First-principles data

We ran r2SCAN+rVV10 on OH-terminated a-InGaZnO₄ (rearranged) after substitution of Br for 3.4 OH per nm² (1.16 nm² supercell) (remark: a rebuilt layer, which a real surface needn't reach; from a provisional projection; one patch of a glass that a learned potential made) and found that its average Br–Ga ICOHP of added Br bonded to 1 Ga is -6.78 eV and its average covalent bond order ICOBI between Br and Ga for newly added Br bonded to 1 Ga is 0.94.